First-principles data

AbA BcB CaC AbA BcB CaC AbA BcB-stacked 8-layer WS2, site order: bottom to top, uppercase = anion; LDA (remark: not checked against measurements); perpendicular separation of neighbouring atomic planes across the gap between layers 7 and 8 from the bottom 2.938 Å